DFT results

Ga2AlPAs2 (space group I-4m2), at 0.5 GPa by PBEsol => theoretical direct band gap 1.317 eV